Sn$_3$Ge$_3$S$_3$Te$_2$Se (space group Cm, #8) by WC (remark: doubtful: it includes the strain energy of another functional's geometry) => energy of mixing from SnGeSTe and SnGeSSe in the R3m structure 1.598 meV/atom